Formula  Case  Functional  Remark  Result
homogeneous gas-phase protolytic reaction between RuCl4 and CH3OH producing Ru(CH3O)Cl3 and HCl  -  transition-state theory with Eckart tunneling on ωB97M-V//ωB97X-D3(BJ)  this method missed its lab check on rates; a ground state's spin is unsure  log10 of the reaction probability per collision (100 °C, high-pressure limit) -6.9; log10 of the reaction probability per collision (200 °C, high-pressure limit) -6.4; log10 of the reaction probability per collision (300 °C, high-pressure limit) -6.0; log10 of the reaction probability per collision (400 °C, high-pressure limit) -5.7
gas-phase reaction Si(CH3)2(N(CH3)2)2 + B(OH)(OSiH3)2 → Si(CH3)2(N(CH3)2)(OB(OSiH3)2) + HN(CH3)2  second reactant: a molecular model of boron's hydroxyl; surface modeled: silica  transition-state theory with Eckart tunneling on ωB97M-V//ωB97X-D3(BJ)  not checked against measurements; part of the path wasn't followed, so the barrier may be higher  log10 of the reaction probability per collision (100 °C, high-pressure limit) -13.0; log10 of the reaction probability per collision (200 °C, high-pressure limit) -11.8; log10 of the reaction probability per collision (300 °C, high-pressure limit) -11.0; log10 of the reaction probability per collision (400 °C, high-pressure limit) -10.4
gas-phase reaction WCl5 + cyclo[OSiH2OSiH2OSiH2] → W(OSiH2OSiH2OSiH2Cl)Cl4  second reactant: a molecular model of a siloxane ring of three Si; surface modeled: silica  transition-state theory with Eckart tunneling on ωB97M-V//ωB97X-D3(BJ)  not checked against measurements; strong spin-orbit coupling is left out  log10 of the reaction probability per collision (100 °C, high-pressure limit) -10.4; log10 of the reaction probability per collision (200 °C, high-pressure limit) -9.4; log10 of the reaction probability per collision (300 °C, high-pressure limit) -8.7; log10 of the reaction probability per collision (400 °C, high-pressure limit) -8.1
amorphous SiO2 surface with an OH density of 4.1 nm⁻²  reaction [C4H9O3P]H* + Hf(NEtMe)4 → [C4H9O3P]Hf(NEtMe)3* + HNEtMe (Hf(NEtMe)4 = tetrakis(ethylmethylamido)hafnium) at a full inhibitor layer of butylphosphonic acid (bound by BuPO3H2 + OH* → PC4H10O3* + H2O; 3.4 per nm²), less one molecule per cell,, A = 1.45 nm², P = 10 Pa  transition-state theory on HSE06-D3(BJ)//r2SCAN+rVV10  not checked against measurements; an upper limit; one patch of a glass that a learned potential made; the slab has a lower form; with estimated vibrations  log10 of the reaction probability per collision (250 °C) 0.0
gas-phase oxidative-addition pathway from Co(CH2CHCH2)(CO)2 + SiH2Cl2 to Co(CH2CHCH2)(SiH2Cl)Cl(CO)2  -  transition-state theory with Eckart tunneling on ωB97M-V//ωB97X-D3(BJ)  this method missed its lab check on rates; may be far slower at low pressure  log10 of the reaction probability per collision (100 °C, high-pressure limit) -14.0; log10 of the reaction probability per collision (200 °C, high-pressure limit) -12.4; log10 of the reaction probability per collision (300 °C, high-pressure limit) -11.3; log10 of the reaction probability per collision (400 °C, high-pressure limit) -10.6
homogeneous gas-phase protolytic reaction between MoOCl4 and CH3OH producing MoO(CH3O)Cl3 and HCl  -  transition-state theory with Eckart tunneling on ωB97M-V//ωB97X-D3(BJ)  this method missed its lab check on rates  log10 of the reaction probability per collision (100 °C, high-pressure limit) -5.6; log10 of the reaction probability per collision (200 °C, high-pressure limit) -5.4; log10 of the reaction probability per collision (300 °C, high-pressure limit) -5.3; log10 of the reaction probability per collision (400 °C, high-pressure limit) -5.2
a-WO3 with 4.1 OH/nm² (W native oxide model)  reaction O-H* + Ru(EtCp)2 → O-Ru(EtCp)* + EtCpH (Ru(EtCp)2 = bis(ethylcyclopentadienyl)ruthenium) at a full inhibitor layer of butylphosphonic acid (bound by BuPO3H2 + OH* → PC4H10O3* + H2O; 1.4 per nm²), A = 1.46 nm², P = 10 Pa  transition-state theory on rev-vdW-DF2//r2SCAN+rVV10  not checked against measurements; an upper limit; from a constrained structure, not a true saddle; one patch of a glass that a learned potential made; with estimated vibrations  log10 of the reaction probability per collision (250 °C) -10.7
the gas-phase oxidative addition Pt(CH3)2(cod) + NH3 → PtH(CH3)2(NH2)(cod)  cod: 1,5-cyclooctadiene  transition-state theory with Eckart tunneling on ωB97M-V//ωB97X-D3(BJ)  this method missed its lab check on rates; may be far slower at low pressure  log10 of the reaction probability per collision (100 °C, high-pressure limit) -32.3; log10 of the reaction probability per collision (200 °C, high-pressure limit) -26.5; log10 of the reaction probability per collision (300 °C, high-pressure limit) -22.6; log10 of the reaction probability per collision (400 °C, high-pressure limit) -19.9
AlN(0001) with 3/4 ML NH2 and 1/4 ML NH3 on the top-layer Al atoms  reaction N-H* + Hf(NO3)4 → N-Hf(NO3)3* + HNO3, A = 1.00 nm², P = 10 Pa  transition-state theory on rev-vdW-DF2//r2SCAN+rVV10  this method missed its lab check on sticking probabilities; a higher saddle may lie on the way; an upper limit; the polar slab has an unscreened field  log10 of the reaction probability per collision (250 °C) -18.1
bare (110) face of molybdenum  reaction MoCl5 → MoCl4* + Cl* at a full inhibitor layer of tris(dimethylamino)(methyl)silane (bound by SiMe(NMe2)3 → SiC5H15N2* + C2H6N*; 1.3 per nm²), less one molecule per cell,, A = 1.54 nm², P = 10 Pa  transition-state theory on r2SCAN+rVV10  not checked against measurements; an upper limit; with estimated vibrations  log10 of the reaction probability per collision (400 °C) 0.0
clean (100)-oriented TiN surface  reaction [C4H10O3P]* + Ru(chd)(CO)3 → [C4H10O3P]Ru(chd)(CO)2* + CO (Ru(chd)(CO)3 = tricarbonyl(1,3-cyclohexadiene)ruthenium) at a full inhibitor layer of butylphosphonic acid (bound by BuPO3H2 → PC4H10O3* + ½ H2; 5.6 per nm²), A = 1.78 nm², P = 10 Pa  transition-state theory on optB88-vdW//r2SCAN+rVV10  not checked against measurements; from a constrained structure, not a true saddle; with estimated vibrations  log10 of the reaction probability per collision (250 °C) -81.2
bare (110) face of tungsten  reaction MoO2Cl2 → MoO2Cl* + Cl* at a full inhibitor layer of bis(dimethylamino)dimethylsilane (bound by SiMe2(NMe2)2 → SiC4H12N* + C2H6N*; 1.3 per nm²), A = 1.48 nm², P = 10 Pa  transition-state theory on r2SCAN+rVV10  not checked against measurements; an upper limit; with estimated vibrations  log10 of the reaction probability per collision (400 °C) 0.0